Calculated properties

HSE06 hybrid DFT gives WZnSrBaO6 (space group F-43m, #216) a wavenumber of the lowest-lying optical phonon at the Brillouin zone centre (negative if imaginary) of -73.49 cm⁻¹.